{"formula": "UCu5", "sg": "F-43m", "case": "neutral U vacancy, 24-atom cell", "xc": "DFT-PBEsol", "average displacement of first-nearest-neighbor atoms away from the defect site [Å]": -0.034, "maximum host-atom displacement [Å]": 0.045}
{"formula": "Al3MnLa", "sg": "Pm-3m, no. 221", "case": "neutral Al_La, supercell of 40 atoms", "xc": "DFT-r2SCAN", "average displacement of first-nearest-neighbor atoms away from the defect site [Å]": -0.183, "maximum host-atom displacement [Å]": 0.183}
{"formula": "MoTa2Si2C5", "sg": "P3m1, no. 156", "case": "neutral Ta_Mo, supercell of 40 atoms", "xc": "DFT-r2SCAN", "average displacement of first-nearest-neighbor atoms away from the defect site [Å]": 0.053, "maximum host-atom displacement [Å]": 0.058}
{"formula": "Ag6Ca5Sr", "sg": "P2/m, no. 10", "case": "neutral Sr_Ca (site 2 of 3), supercell of 24 atoms", "xc": "DFT-r2SCAN", "average displacement of first-nearest-neighbor atoms away from the defect site [Å]": 0.052, "maximum host-atom displacement [Å]": 0.101}